Calculated properties

In experiments on SiO2 (amorphous), the electron affinity is 0.9 eV (300 K, approximate). At the HSE06 level, the (001) surface of alpha-cristobalite silicon(IV) oxide (film thickness 12.4 Å) shows an EA of 3.9 eV.